Computed values

[r2SCAN] SrRh2H6 [Fd-3m]: partial charge on hydrogen from Bader analysis = -0.31 e